{"compound": "ZnP2S4", "space_group": "Cc", "method": "r²SCAN", "average volume per atom [Å³/atom]": 22.8}